[r2SCAN with semicore states] InGaZnO₄ in a low-density amorphous state at 5.24 g/cm³, Ga atom (bonded to 4 O at 1.83 to 1.87 Å), pristine, quenched model 2 (remark: such values missed their lab check; a learned potential made the glass): C_Q (e²qQ/h) of ⁷¹Ga = 13.1 MHz